At the DFT (r2SCAN) level, Y2PtCuGa4 (Amm2) shows a real dielectric function ε_1(633 nm) of 0.43 and an imaginary permittivity ε″ at 633 nm of 24.